DFT results

Formula  Space group  Theory  Remark  E_form [eV/atom]  experiment
trigonal PtSn2Zr2S10  #164  rev-vdW-DF2  doubtful: it includes the strain energy of another functional's geometry  -0.99  -
tetragonal CuTiHf  #123  BEEF-vdW  -  -0.11  -
cubic V3P  #223  PET-MAD-S 1.6 (machine-learned potential)  -  -0.72  -
cubic SnZnTi6  #200  rVV10  -  -0.15  -
ZrAuAg2  I-4m2  DFT-HSE06  doubtful: it includes the strain energy of another functional's geometry  -0.19  -
rhombohedral Pb7S5Se2  #166  DFT-r2SCAN  -  -0.69  -
orthorhombic PtIrCa2N2  #47  SevenNet-l3i5 (machine-learned potential)  -  -0.63  -
Ti3MoCuNi  I4/mmm  AM05  doubtful: it includes the strain energy of another functional's geometry  -0.18  -
tetragonal TiHf3C2N2  #99  BEEF-vdW  -  -1.34  -
rhombohedral W2MoB6  #166  DFT-HSE06  -  -0.13  -
rhombohedral OsNaF6  #166  DFT (LDA)  -  -2.24  -
trigonal Na2SnF6 (sodium hexafluorostannate)  #162  r²SCAN+D3(BJ)-ATM  -  -2.96  -
CoGa2S4  I-4  DFT (LDA)  doubtful: it includes the strain energy of another functional's geometry  -0.56  -
orthorhombic BiAgRb2  #63  DFT-HSE06  -  -0.38  -
tetragonal ordered Zn0.2Hg0.8Se  #119  DFT-r2SCAN  -  -0.36  -
tetragonal lithium metaborate  -  DFT-r2SCAN  -  -2.56  LiBO2 (P21/c): formation enthalpy -1017.9 kJ/mol
Co2Fe  C2/c  PET-OMat-S (machine-learned potential)  -  0.03  -
tetragonal Be4RbAs3  #123  DFT (LDA)  doubtful: it includes the strain energy of another functional's geometry  -0.26  -
orthorhombic VWSiN  #25  r²SCAN+D3(BJ)-ATM  -  -0.35  -
In2Ga3N5  I-4m2  DFT-PBEsol  -  -0.30  -
Be2Cd2Se3S  Cm  DFT-r2SCAN  -  -0.82  -
orthorhombic Al3TaCo2  #65  DFT-HSE06  -  -0.05  -
tetragonal NbSiSb  #129  DFT-r2SCAN  -  -0.46  -
Mg6Ag2Pd  P-3m1  DFT-PBEsol  -  -0.26  -
tetragonal ordered InP0.5As0.5  #122  DFT-PBEsol  -  -0.20  -
hexagonal VMoSe4  #187  DFT (LDA)  -  -0.73  -
tetragonal Cd2SbI  #122  r²SCAN+SOC  -  -0.38  -
tetragonal RuY2Si  #123  MACE-MPA-0 (machine-learned potential)  -  -0.43  -
orthorhombic PtNa2Se2  #36  GAM  doubtful: it includes the strain energy of another functional's geometry  -0.64  -
Hf2TiSe6  C2/m  DFT (LDA)  doubtful: it includes the strain energy of another functional's geometry  -1.22  -
monoclinic ScLu3C2Cl4  #6  HSE06+D3(BJ)  -  -1.81  -
hexagonal ZrHfCTe  #186  DFT-HSE06  doubtful: it includes the strain energy of another functional's geometry  -1.03  -